{"formula": "monoclinic Mg₂ZnCd₃O₆", "sg": "Cm", "xc": "HSE03", "remark": "doubtful: it includes the strain energy of another functional's geometry", "energy of mixing from Mg5ZnO6 and ZnCd5O6 in the P31m structure [meV/atom]": 1.884}